Computed values

Within RPBE//rev-vdW-DF2, the CCHCHCHCCHC adsorbate on Ni(111) (remark: the same calculation in rev-vdW-DF2 missed its lab check) is found to have a formation energy (against CH4(g) and H2(g)) of 10.54 eV. O interstitial in amorphous In-Zn-O (In:Zn = 1:2) (mean over sites, Fermi level at the conduction band minimum, against ½O2) was studied in DFT (r2SCAN) (remark: a learned potential made the glass; not checked against measurements, and a related check on crystals missed), where its formation energy (charge 0) equals 0.61 eV and its formation energy (charge -2) equals -0.44 eV. interstitial H near the interface of amorphous Al2O3 on amorphous InGaZnO4 (1.7 Å into the amorphous InGaZnO4 from interface 1, bonded to 1 O at charge +1, bonded to 2 In at charge -1, Fermi level at the VBM of amorphous InGaZnO4, against H2 molecules) was studied in hybrid DFT (HSE06) (remark: one site in one model; its depth differs with its charge; not checked against measurements), where its formation energy (charge -1) equals 3.08 eV. Within r2SCAN+rVV10//rev-vdW-DF2, C2(ads) on NiSi$_2$(111) with Si termination (remark: the same calculation in rev-vdW-DF2 missed its lab check) is found to have a formation energy (against CH4(g) and H2(g)) of 4.89 eV. CH2NH2 adsorbed on Si-terminated MnP-type RhSi(011) (axes b < a < c) was studied in RPBE//rev-vdW-DF2 (remark: the same calculation in rev-vdW-DF2 missed its lab check), where its formation energy (against CH4(g), NH3(g) and H2(g)) equals 1.22 eV. atomic phosphorus adsorbed on Al-terminated Al$_3$Ti(110) was studied in r2SCAN+rVV10//rev-vdW-DF2 (remark: the same calculation in rev-vdW-DF2 missed its lab check), where its formation energy (against PH3(g) and H2(g)) equals -0.92 eV. Within rev-vdW-DF2, CH$_2$C(CH$_2$)NH on the Ni/Si-terminated NiSi(010) surface (b < a < c setting) (remark: this method missed its lab check) is found to have a formation energy (against CH4(g), NH3(g) and H2(g)) of 1.68 eV. Within RPBE//rev-vdW-DF2, CN on (010)-oriented ScSi with a mixed Sc/Si terminating layer (crystal axes chosen so that c < a < b) (remark: the same calculation in rev-vdW-DF2 missed its lab check; the program warned about an electronic state) is found to have a formation energy (against CH4(g), NH3(g) and H2(g)) of 1.57 eV. Within r2SCAN+rVV10//rev-vdW-DF2, Sc(CH3C(O)CHC(CH2)O) adsorbed on Al/Sc-terminated Al3Sc(111) (remark: the same calculation in rev-vdW-DF2 missed its lab check) is found to have a formation energy (against Sc(s), CH4(g), H2O(g) and H2(g)) of 2.95 eV. Within DD-PBE0, an interstitial O$_2$ molecule in a-InZnO with In:Zn = 1:3 (at a site beside a void where it rests at charge 0 as a triplet O2 molecule, with O bonded to Zn at 2.23 Å, and O bonded to In at 2.48 Å, Fermi level at the conduction band minimum, against O2 gas) (remark: a learned potential made the glass; not checked against measurements, and a related check on crystals missed; without dispersion; one site in one model) is found to have a formation energy (charge 0) of 1.99 eV, a formation energy (charge -1) of 0.47 eV and a formation energy (charge -2) of 0.00 eV. CNH on Si-terminated C54-TiSi$_2$(111) was studied in RPBE//rev-vdW-DF2 (remark: the same calculation in rev-vdW-DF2 missed its lab check; the surface itself rearranges), where its formation energy (against CH4(g), NH3(g) and H2(g)) equals 2.96 eV. the CH$_3$CH(CH$_3$)C(CH$_3$)CH$_3$ adsorbate on Ru(10$\bar{1}$1) was studied in RPBE//rev-vdW-DF2 (remark: the same calculation in rev-vdW-DF2 missed its lab check), where its formation energy (against CH4(g) and H2(g)) equals 5.46 eV.